compound, theory, remark, reaction threshold energy from thermochemistry at 0 K [eV]
the gas-phase ion-pair formation e⁻ + SiMe(NEt2) → Si(NEt2)⁺ + CH3⁻ + e⁻, PBE0-D3(BJ)//ωB97X-D3(BJ), not checked against measurements, 9.17